Computed values

K2Mg3SiP4 [C2], Sb(Mg) defect (site 1 of 3), site fraction 1/9 | GGA-PBEsol | substitution energy E_sub 3.1 eV